Simulation summary

crystal  symmetry  theory  result  lab value
MoSe4Te2W2  Amm2, #38  r²SCAN+D4  minimum energy spacing between the highest and second-highest valence bands near the band edge 0.00 eV; mh* along the lightest direction 0.78 m_0; maximum eigenvalue of the hole effective-mass tensor 2.89 m_0; energy separation to the next band at the valence band maximum 0.03 eV; averaged effective mass of the heavier carrier type (electron or hole) 1.15 m_0  -
YBi2O4I  P4/mmm  r²SCAN+D4  minimum energy spacing between the highest and second-highest valence bands near the band edge 0.10 eV; mh* along the lightest direction 0.55 m_0; maximum eigenvalue of the hole effective-mass tensor 24.31 m_0; energy separation to the next band at the valence band maximum 0.55 eV  -
3R-silver chromite  -  r²SCAN+U+rVV10  minimum energy spacing between the highest and second-highest valence bands near the band edge 0.18 eV; mh* along the lightest direction 1.96 m_0; maximum eigenvalue of the hole effective-mass tensor 2.61 m_0; energy separation to the next band at the valence band maximum 0.52 eV  -
NbS6Zr  Pm, #6  r²SCAN+D4  minimum energy spacing between the highest and second-highest valence bands near the band edge 0.99 eV; mh* along the lightest direction 4.30 m_0; maximum eigenvalue of the hole effective-mass tensor 30.32 m_0; energy separation to the next band at the valence band maximum 1.42 eV; conduction-band effective mass ratio in the layer plane (heaviest to lightest direction) 9.7; minimum in-plane me* 0.33 m_0  -
half-Heusler BiRhZr  -  r²SCAN+D4  minimum energy spacing between the highest and second-highest valence bands near the band edge 0.00 eV; mh* along the lightest direction 0.53 m_0; maximum eigenvalue of the hole effective-mass tensor 0.53 m_0; energy separation to the next band at the valence band maximum 0.00 eV  -
mercurous molybdate (Hg2MoO4)  P2/c, #13  r²SCAN+D4  minimum energy spacing between the highest and second-highest valence bands near the band edge 0.02 eV; mh* along the lightest direction 0.62 m_0; maximum eigenvalue of the hole effective-mass tensor 4.38 m_0; energy separation to the next band at the valence band maximum 0.18 eV; in-plane hole effective mass anisotropy (max/min) 7.1; minimum in-plane hole mass mh* 0.62 m_0  -
cadmium gallium selenide (CdGa2Se4)  R-3m, #166  r²SCAN+D4  minimum energy spacing between the highest and second-highest valence bands near the band edge 0.00 eV; mh* along the lightest direction 0.97 m_0; energy separation to the next band at the valence band maximum 0.33 eV; absolute CBM offset between spin channels 0.00 eV; absolute VBM offset between spin channels 0.00 eV; mean conduction-band effective mass parallel to the layers 0.12 m_0  -
Bi3I7S  P3m1, #156  r²SCAN+D4  minimum energy spacing between the highest and second-highest valence bands near the band edge 0.00 eV; mh* along the lightest direction 2.12 m_0; maximum eigenvalue of the hole effective-mass tensor 3.04 m_0; energy separation to the next band at the valence band maximum 0.03 eV; mean conduction-band effective mass parallel to the layers 0.33 m_0  -
BrNbSe  R3m, #160  r²SCAN+D4  minimum energy spacing between the highest and second-highest valence bands near the band edge 1.88 eV; mh* along the lightest direction 1.14 m_0; maximum eigenvalue of the hole effective-mass tensor 1.18 m_0; energy separation to the next band at the valence band maximum 1.97 eV; absolute CBM offset between spin channels 0.00 eV; absolute VBM offset between spin channels 0.00 eV  -
Hg2UO4  P2/m  r²SCAN+D4  minimum energy spacing between the highest and second-highest valence bands near the band edge 0.38 eV; mh* along the lightest direction 1.17 m_0; maximum eigenvalue of the hole effective-mass tensor 11.02 m_0; energy separation to the next band at the valence band maximum 0.88 eV  -
α-arsenic telluride  -  r²SCAN+D4  minimum energy spacing between the highest and second-highest valence bands near the band edge 0.20 eV; mh* along the lightest direction 0.19 m_0; maximum eigenvalue of the hole effective-mass tensor 2.55 m_0; energy separation to the next band at the valence band maximum 0.55 eV; averaged effective mass of the heavier carrier type (electron or hole) 0.36 m_0  hole mass 0.5 m_e
bismuth sulfoiodide (BiSI)  P3m1, #156  r²SCAN+D4  minimum energy spacing between the highest and second-highest valence bands near the band edge 0.34 eV; mh* along the lightest direction 0.89 m_0; maximum eigenvalue of the hole effective-mass tensor 1.86 m_0; energy separation to the next band at the valence band maximum 0.50 eV; maximum electron or hole effective mass over all directions 2.13 m_0  -
silver sulfate (Ag2SO4)  Ccce, #68  r²SCAN+D4  minimum energy spacing between the highest and second-highest valence bands near the band edge 0.54 eV; mh* along the lightest direction 0.74 m_0; maximum eigenvalue of the hole effective-mass tensor 1.39 m_0; energy separation to the next band at the valence band maximum 0.68 eV  -
CdSb2S3Br2  C2/m  r²SCAN+D4  minimum energy spacing between the highest and second-highest valence bands near the band edge 0.06 eV; mh* along the lightest direction 1.31 m_0; maximum eigenvalue of the hole effective-mass tensor 7.66 m_0; energy separation to the next band at the valence band maximum 0.19 eV; conduction-band effective mass ratio in the layer plane (heaviest to lightest direction) 8.1; minimum in-plane me* 0.16 m_0  -
ILuSe  Pmmn, #59  r²SCAN+D4  minimum energy spacing between the highest and second-highest valence bands near the band edge 0.03 eV; mh* along the lightest direction 0.31 m_0; maximum eigenvalue of the hole effective-mass tensor 2.07 m_0; energy separation to the next band at the valence band maximum 0.10 eV; conduction-band effective mass ratio in the layer plane (heaviest to lightest direction) 4.2; minimum in-plane me* 0.30 m_0  -
Tl2NiMnO6  R3  r²SCAN+U  minimum energy spacing between the highest and second-highest valence bands near the band edge 0.00 eV; mh* along the lightest direction 1.54 m_0; maximum eigenvalue of the hole effective-mass tensor 1.62 m_0; energy separation to the next band at the valence band maximum 0.32 eV; absolute CBM offset between spin channels 0.07 eV; absolute VBM offset between spin channels 0.42 eV  -
HfS2Se  Pm, #6  r²SCAN+D4  minimum energy spacing between the highest and second-highest valence bands near the band edge 0.02 eV; mh* along the lightest direction 0.33 m_0; maximum eigenvalue of the hole effective-mass tensor 6.21 m_0; energy separation to the next band at the valence band maximum 0.13 eV; mean conduction-band effective mass parallel to the layers 0.26 m_0  -
antimony triiodide (SbI3)  P63/mmc, #194  r²SCAN+D4  minimum energy spacing between the highest and second-highest valence bands near the band edge 0.01 eV; mh* along the lightest direction 0.28 m_0; maximum eigenvalue of the hole effective-mass tensor 5.96 m_0; energy separation to the next band at the valence band maximum 0.15 eV; limited DOS effective mass of electrons 4.05 m_0  -
Mo2S6W  Cm, #8  r²SCAN+D4  minimum energy spacing between the highest and second-highest valence bands near the band edge 0.60 eV; mh* along the lightest direction 0.78 m_0; maximum eigenvalue of the hole effective-mass tensor 0.88 m_0; energy separation to the next band at the valence band maximum 0.70 eV; avg. intralayer hole eff. mass 0.78 m_0  -
Br6CrCsMn  F-43m, #216  r²SCAN+U+rVV10  minimum energy spacing between the highest and second-highest valence bands near the band edge 0.00 eV; mh* along the lightest direction 1.43 m_0; maximum eigenvalue of the hole effective-mass tensor 1.43 m_0; energy separation to the next band at the valence band maximum 0.00 eV  -
CrInO3  R3c, #161  r²SCAN+U+rVV10  minimum energy spacing between the highest and second-highest valence bands near the band edge 0.00 eV; mh* along the lightest direction 2.23 m_0; maximum eigenvalue of the hole effective-mass tensor 4.39 m_0; energy separation to the next band at the valence band maximum 0.15 eV  -
eskolaite (chromia)  -  r²SCAN+U  minimum energy spacing between the highest and second-highest valence bands near the band edge 0.00 eV; mh* along the lightest direction 5.20 m_0; maximum eigenvalue of the hole effective-mass tensor 5.43 m_0; energy separation to the next band at the valence band maximum 0.26 eV; absolute CBM offset between spin channels 0.00 eV; absolute VBM offset between spin channels 0.00 eV  -
AsS2Sb2  C2/m, #12  r²SCAN+D4  minimum energy spacing between the highest and second-highest valence bands near the band edge 0.53 eV; mh* along the lightest direction 0.22 m_0; maximum eigenvalue of the hole effective-mass tensor 0.81 m_0; energy separation to the next band at the valence band maximum 0.62 eV; conduction-band effective mass ratio in the layer plane (heaviest to lightest direction) 1.1; minimum in-plane me* 0.88 m_0  -
GaITe  Pnnm, #58  r²SCAN+D4  minimum energy spacing between the highest and second-highest valence bands near the band edge 0.00 eV; mh* along the lightest direction 0.36 m_0; energy separation to the next band at the valence band maximum 0.00 eV; mean conduction-band effective mass parallel to the layers 0.32 m_0  -
MoO2S  Amm2, #38  r²SCAN+D4  minimum energy spacing between the highest and second-highest valence bands near the band edge 0.49 eV; mh* along the lightest direction 0.72 m_0; maximum eigenvalue of the hole effective-mass tensor 2.78 m_0; energy separation to the next band at the valence band maximum 0.65 eV; averaged effective mass of the heavier carrier type (electron or hole) 1.42 m_0  -
bismuth sulfobromide (BiSBr)  P3m1, #156  r²SCAN+D4  minimum energy spacing between the highest and second-highest valence bands near the band edge 0.85 eV; mh* along the lightest direction 1.17 m_0; maximum eigenvalue of the hole effective-mass tensor 1.80 m_0; energy separation to the next band at the valence band maximum 1.19 eV; avg. intralayer hole eff. mass 1.17 m_0  -
GePtTe  Pca21, #29  r²SCAN+D4  minimum energy spacing between the highest and second-highest valence bands near the band edge 0.43 eV; mh* along the lightest direction 0.18 m_0; maximum eigenvalue of the hole effective-mass tensor 0.46 m_0; energy separation to the next band at the valence band maximum 0.72 eV; Nv*K* (electrons) 1.9  -
As3BLi6  R-3c, #167  r²SCAN+D4  minimum energy spacing between the highest and second-highest valence bands near the band edge 0.00 eV; mh* along the lightest direction 0.69 m_0; maximum eigenvalue of the hole effective-mass tensor 6.42 m_0; energy separation to the next band at the valence band maximum 0.00 eV; absolute CBM offset between spin channels 0.00 eV; averaged effective mass of the heavier carrier type (electron or hole) 0.98 m_0  -
beta-copper(I) iodide  P-3m1, #164  r²SCAN+D4  minimum energy spacing between the highest and second-highest valence bands near the band edge 0.00 eV; mh* along the lightest direction 2.00 m_0; maximum eigenvalue of the hole effective-mass tensor 3.34 m_0; energy separation to the next band at the valence band maximum 0.00 eV; avg. intralayer hole eff. mass 2.00 m_0  CuI (F-43m): hole mass 1.4 m_e (from emission band temperature shift, exciton-electron collision emission)
LiSi2As3  Cc  r²SCAN+D4  minimum energy spacing between the highest and second-highest valence bands near the band edge 0.20 eV; mh* along the lightest direction 0.16 m_0; maximum eigenvalue of the hole effective-mass tensor 2.44 m_0; energy separation to the next band at the valence band maximum 0.29 eV; averaged effective mass of the heavier carrier type (electron or hole) 0.40 m_0; electron–hole directional contrast 24.7  -
Br6CdZr  P-31c, #163  r²SCAN+D4  minimum energy spacing between the highest and second-highest valence bands near the band edge 0.00 eV; mh* along the lightest direction 4.30 m_0; maximum eigenvalue of the hole effective-mass tensor 6.04 m_0; energy separation to the next band at the valence band maximum 0.00 eV; mean conduction-band effective mass parallel to the layers 1.62 m_0  -
I2Te2Zn3  Pmn21, #31  r²SCAN+D4  minimum energy spacing between the highest and second-highest valence bands near the band edge 0.28 eV; mh* along the lightest direction 0.45 m_0; energy separation to the next band at the valence band maximum 0.39 eV; avg. intralayer hole eff. mass 0.76 m_0; absolute CBM offset between spin channels 0.00 eV; absolute VBM offset between spin channels 0.00 eV  -